Calculations on Fm-3m YP(100) on F-43m BeTe(100) with r2SCAN+rVV10 (remark: this method failed a lab check: work of separation) yield an interfacial work of separation of 1.22 J m-2.
Calculations on an In0.25Al0.125Ga0.625As/Al0.375Ga0.625As0.75Sb0.25 heterostructure, coherently strained to (001)-oriented GaAs with HSE06+SOC yield a CBO (second layer − the first layer) of 0.449 eV, a VBO (first layer − the second layer) of -0.192 eV, a calculated energy gap of the first layer of 1.16 eV and a calculated energy gap of the second layer of 1.41 eV.
With r2SCAN+rVV10 with HSE06 band edges, we obtain for I41/a ZrGeO4(001) on Pnma BaBr2(100) a VBO (film − the substrate) of -1.43 eV and a CBO (film − the substrate) of -0.799 eV.
With r2SCAN+rVV10, we obtain for a bcc Mo(110)/trigonal CaMg2As2(10-11) junction a shortest interatomic distance across the interface of 2.53 Å and an interface dipole potential step ΔV of 2.10 eV.
Calculations on a SrHfO3/LaScO3 heterostructure, coherently strained to (001)-oriented KNbO3 with a dielectric-dependent hybrid+SOC yield a VBO (first layer − the second layer) of -0.540 eV, a calculated energy gap of the first layer of 6.32 eV and a calculated energy gap of the second layer of 6.20 eV.
With r2SCAN+rVV10, we obtain for a fcc Al(100)/olivine-type BeAl2O4(100) junction (remark: this method failed a lab check: work of separation) an interfacial work of separation of 1.70 J m-2.
Calculations on triclinic Ag2Cr2O7 (P-1) with r2SCAN+rVV10 yield a volumetric mass density of 5.11 g/cc, a formation energy ΔEcp relative to the most competing phases of -17 meV/atom and a cohesive energy of 4.47 eV per atom. Experiment gives Ag2Cr2O7 (P-1) a density of 4.77 g/cm³ (triclinic).
Calculations on P-3m1 MgBe2N2(0001) on R-3m Bi2Te3(0001) with r2SCAN+rVV10 with HSE06 band edges yield a VBO (film − the substrate) of 0.0713 eV and a CBO (film − the substrate) of 5.24 eV.
Calculations on a rhombohedral InSe(0001)/rhombohedral MoS2(0001) junction with r2SCAN+rVV10 yield an interfacial work of separation of 0.244 J m-2, a shortest interatomic distance across the interface of 3.44 Å and an interface dipole potential step ΔV of 0.0318 eV.
With r2SCAN+rVV10 with HSE06 band edges, we obtain for γ-Sr2GeSe4(100) with a NaTl-type LiGa(110) overlayer (remark: this method failed a lab check: a barrier's change between two metals on one substrate) a barrier height ΦBn of 0.829 eV and a barrier height ΦBp of 1.80 eV.
Calculations on an orthorhombic Ag2GeS3(100)/orthorhombic BaB2Se6(001) heterostructure with r2SCAN+rVV10 with HSE06 band edges yield a VBO (film − the substrate) of 0.122 eV and a CBO (film − the substrate) of -0.848 eV.
With r2SCAN+rVV10 with HSE06 band edges, we obtain for Cc Cu2SnS3(010) on Pnma GdGaO3(100) (remark: 4f levels left out) a VBO (film − the substrate) of 3.42 eV and a CBO (film − the substrate) of -1.80 eV.